[r2SCAN with hybrid band edges] 4H-SiC channel with an a-Ta0.7Si0.3O2.35 dielectric (remark: a learned potential made the glass; this method failed a lab check: barrier for electrons): electron barrier = 0.565 eV
[r2SCAN+rVV10 with HSE06 band edges] cubic MgRh2O4(100) grown on cubic ZnGa2O4(100): valence offset (film less substrate) = 1.79 eV, conduction offset (film less substrate) = 0.488 eV